tetragonal Co3RuIr4 in No. 123; r2SCAN with spin–orbit coupling; orbital contribution to the Ru magnetic moment with spins oriented along the c axis: 0.002 Bohr magnetons
tetragonal Sr2FeTiO6 in No. 123; r2SCAN+U; zz component of the Ti electric-field-gradient tensor in its principal axis system: 2.64 ×10²¹ V/m²; abs(CQ) for Ti: 15.8 MHz; position of the highest-frequency peak in the titanium NQR spectrum: 3.38 MHz
BaMoCoP2 in I-4m2; r2SCAN with spin–orbit coupling; orbital contribution to the Co magnetic moment with spins oriented along the c axis: 0.043 Bohr magnetons
tetragonal Pd2AuZn5 in No. 139, 197Au Mössbauer spectrum; DFT-r2SCAN; gold quadrupole splitting Δ: 0.16 mm/s; zz component of the Au electric-field-gradient tensor in its principal axis system: 1.55 ×10²¹ V/m²; asymmetry parameter η of the Au EFG tensor: 0.00
GeVO4 in I-4, at 600 K; r2SCAN+U; frequency at which the normalised accumulated lattice thermal conductivity reaches 50%: 66 cm-1; frequency at which the normalised accumulated lattice thermal conductivity reaches 90%: 230 cm-1
tetragonal CrRuO4 in No. 109; DFT-r2SCAN; TC: 254 K
cubic Ca3Cu6Si2 in No. 229; DFT-r2SCAN; intraband plasma frequency: 2.90 eV; Fermi velocity vF (rms): 3.89 ×10⁵ m/s; product of electrical resistivity ρ and carrier mean free path λ: 24.1 ×10⁻¹⁶ Ω m²
trigonal ordered Hg0.5Cd0.5Se in No. 156; HSE06 with spin–orbit coupling; Seebeck coefficient along a at zero doping and T = 300 K: -662 μV K⁻¹; Seebeck coefficient along a at zero doping and T = 600 K: -334 μV K⁻¹; Seebeck coefficient along a at zero doping and T = 900 K: -224 μV K⁻¹; Seebeck coefficient along c at zero doping and T = 300 K: -734 μV K⁻¹; Seebeck coefficient along c at zero doping and T = 600 K: -362 μV K⁻¹; Seebeck coefficient along c at zero doping and T = 900 K: -247 μV K⁻¹
La2Co2O3Se2 in I4/mmm; r2SCAN shifted to the HSE06 gap; long-wavelength refractive index: 2.31; optical permittivity ε_opt: 5.35; 589 nm refractive index: 2.39; optical anisotropy Δn in the long-wavelength limit: 0.094; refractive-index anisotropy at 589 nm: 0.110; Abbe number: 24
orthorhombic Sr2Ca3Mg2 in No. 65; DFT-r2SCAN; intraband plasma frequency: 3.17 eV; Fermi velocity vF (rms): 4.15 ×10⁵ m/s; product of electrical resistivity ρ and carrier mean free path λ: 23.1 ×10⁻¹⁶ Ω m²; minimum plasma frequency: 1.75 eV; Drude plasma energy (maximum over directions): 3.71 eV; product of bulk resistivity and mean free path (ρ0λ) along the optimal axis: 17.3 ×10⁻¹⁶ Ω m²
glassy HfSiO4, Ni_Hf center, mean over sites, Fermi level at the valence band's top, against fcc Ni and hcp Hf; DFT-r2SCAN (remark: the same calculation in HSE06 failed its lab check; a learned potential made the glass); formation energy for q = -1: 10.58 eV; formation energy for q = -2: 12.19 eV; formation energy for q = -3: 16.50 eV
rhombohedral Pt2AuSi4 in No. 166; DFT-r2SCAN; zz component of the Pt electric-field-gradient tensor in its principal axis system: 11.0 ×10²¹ V/m²; asymmetry parameter η of the Pt EFG tensor: 0.00; zz component of the Au electric-field-gradient tensor in its principal axis system: -23.1 ×10²¹ V/m²; asymmetry parameter η of the Au EFG tensor: 0.00; abs(CQ) for Au: 305 MHz; position of the highest-frequency peak in the gold NQR spectrum: 152 MHz